formula & space group & functional & remark & result \\
\hline
monoclinic Ge2O7Sc2 & C2/c & r2SCAN & - & electronic dielectric constant 4.26; minimum optical phonon frequency at q = 0 99 cm^-1; max. Gamma-point phonon frequency (incl. LO/TO splitting) 854 cm^-1; mean wavenumber of the polar vibrational modes 219 cm^-1 \\
orthorhombic As4BaNaRh4 & Cmmm & r2SCAN+rVV10 & - & width of the hyperbolic energy window 0.00 eV; chroma 3; lightness index L* 72; a* -2; CIE b* 2; plasma energy (minimum over polarisation directions) 3.15 eV \\
Li4MnZr2Br12 & Cmmm & r2SCAN+rVV10 & the magnetic order is undecided & net spin moment 0.26 μB/atom \\
monoclinic KLaS4Si & P21 & r2SCAN+rVV10 & - & VB1–VB2 splitting at the VBM 0.28 eV; closest approach in energy of the next band to the lowest conduction band in the vicinity of the CBM 0.38 eV; minimum splitting between the top two valence bands near the VBM 0.15 eV \\
trigonal BaBi2Cd2 & P-3m1 & r2SCAN+rVV10 & - & formation enthalpy -0.54 eV/atom \\
orthorhombic Br3Li5O & Immm & r2SCAN, of the electrons alone, at long wavelengths & - & optical index n 1.788; birefringence 0.020 \\
tetragonal Cl4OU & I4/m & r2SCAN+D4 & - & calculated Kane energy at the minimum direct band gap 0.00 eV \\
cubic OsSbTa & F-43m & HSE06 & - & calculated E_g 1.23 eV \\
tetragonal As2Co2Cs & I4/mmm & r2SCAN & - & transport spin polarisation P_t (negative for minority spin) 0.0 % \\
cubic BiIrMg & F-43m & r2SCAN, from the optical spectrum & - & free-carrier plasma frequency ω_p 5.62 eV \\
tetragonal B2MgNi2 & I4/mmm & r2SCAN & - & net spin moment 0.00 μB/atom \\
LaBiAl2O6 & R3 & HSE06 & - & calculated E_g 4.61 eV \\
hexagonal BRu & P-6m2 & phonons alone in PBEsol, at 300 K & - & electron mean free path at 300 K 17.6 nm \\
cubic AgAu2Zn & Fm-3m & r2SCAN & - & density ρ 14.16 g/cc; energy relative to the most stable decomposition products 53 meV per atom; crystal binding energy relative to isolated atoms 2.88 eV/atom; electronic DOS g(E_F) 0.27 per eV per atom \\
cubic AcN3Re & Pm-3m & linear response in PBEsol & - & λ_e-ph 0.58 \\
CHf2S MAX phase & - & r2SCAN & - & formation enthalpy -1.51 eV/atom \\